Computed values

Q: What does GGA-PBEsol give for the (110) facet of gadolinium platinum silicide (GdPtSi) (space group I41md) (4.3 Å thick film)?
A: The density of states within about 0.2 eV of the Fermi energy is 1.539 states/eV per atom, the spin polarization near EF is -42.97 % and the maximum local spin moment is 6.912 Bohr magnetons.

Q: What does optB86b-vdW give for a two-dimensional (2D) nanosheet of NiSe (nickel monoselenide) (space group R-3m) (3-layer-thick film)?
A: The density of states within about 0.2 eV of the Fermi energy is 0.776 states/eV per atom.

Task: estimate the r2SCAN+SOC result for the (10-10) surface of Zr3IrGa5 (space group P-62m) (23.0 Å film).
Answer: density of states within about 0.2 eV of the Fermi energy 0.340 states/eV per atom

Q: What does HSE06 hybrid DFT give for a thin film exposing the (110) face of Zr5In3 intermetallic (approximately 8 Å in thickness, {101}-oriented in the parent tetragonal frame, aluminum in place of the outermost indium)?
A: The density of states within about 0.2 eV of the Fermi energy is 0.952 states/eV per atom.

Q: What does GGA-PBEsol give for Rh3Cu intermetallic (space group R-3m)?
A: The density of states within about 0.2 eV of the Fermi energy is 1.123 states/eV per atom, the mean Fermi velocity ⟨vF⟩ is 4.363 10⁵ m/s, the isotropic shear modulus μ (Hill approximation) is 129.7 GPa, the E_Hill is 333.1 GPa, the single-crystal elastic constant C11 is 470.6 GPa and the single-crystal elastic constant C12 is 161.4 GPa.

Task: estimate the GGA-PBEsol result for the (100) facet of uranium bismuth telluride (UBiTe) (space group P4/nmm) (10.9 Å thick film).
Answer: density of states within about 0.2 eV of the Fermi energy 2.442 states/eV per atom, spin polarization near EF 96.24 % and maximum local spin moment 2.415 Bohr magnetons

Q: What does HSE06 hybrid DFT give for the (101) facet of Nb4VMn5 intermetallic (space group P4/mmm) (8.8 Å thick film)?
A: The density of states within about 0.2 eV of the Fermi energy is 0.380 states/eV per atom.

Task: estimate the MS-PBEl result for the (001) surface of YbAuIn2 (space group Cmcm) (11.3 Å film) (remark: doubtful).
Answer: density of states within about 0.2 eV of the Fermi energy 0.567 states/eV per atom